At the GGA-PBEsol level, a (001)-oriented film of InTi (approximately 10 Å in thickness, {10-10}-oriented in the parent hexagonal frame, cadmium in place of the outermost indium) shows a mean distance to the nearest neighbour of 2.874 Å, a height between the outermost atoms of 8.508 Å and a distance from a replaced site to the nearest atom of the rest of the film of 2.880 Å.
According to GGA-PBEsol, CsSe2TeTl in C2/m, No. 12 has a formation energy of -0.52 eV/atom.
At the r²SCAN level, the (11-20) surface of MgAuP in P3m1 (10.3 Å film) shows an ionization energy of 4.87 eV.
According to PBEsol+DMFT, Pt5Ru in P4/mmm, No. 123 has a largest lasting moment of a d shell in the paramagnet of 0.276 μB, a largest instantaneous moment of a d shell of 1.614 μB and a mass enhancement of the quasiparticles of 1.070.
According to r²SCAN, Ga4Pd3PtSr2 in P-4m2, No. 115 has a density of states within about 0.4 eV of the Fermi level of 0.479 states/eV per atom.
At the MACE-MPA-0 (machine-learned potential) level, Au5Sn4 in I4/m, No. 87 shows a volume of 25.0 Å³/atom.
According to LDA, Pb substituting for Sb (Pb_Sb) in CuS4SbSn in Imma, No. 74 (1 out of 4) has a density of states within about 0.4 eV of the Fermi level of 0.286 states/eV per atom.
At the HISS level, LiNbO3-type MgO3Ti shows a mean electron effective mass of 1.67 m_e.
At the PET-OMat-S (machine-learned potential) level, CsGaHg2Te4 in I222, No. 23 shows a shear modulus (Hill average) of 5.04 GPa, a Young's modulus (Hill average) of 12.77 GPa, a Poisson's ratio (Hill average) of 0.266, a longitudinal speed of sound in a polycrystal of 1.701 km/s, a transverse speed of sound in a polycrystal of 0.960 km/s and an elastic Debye temperature of 91.26 K.
At the GGA-PBEsol level, K2PdS2 (010) in Cmc2_1, No. 36 (5.7 Å thick film) shows a surface energy of 0.35 J/m2.
According to LDA, a neutral missing Te atom (V_Te) in Pb2Se3Sn2Te in Pmmm, No. 47 (32-atom supercell, referenced to the pure elements) has a formation energy of 1.89 eV.
At the GGA-PBEsol level, Cd2AgInS4 in Cm shows a bulk modulus of 60 GPa.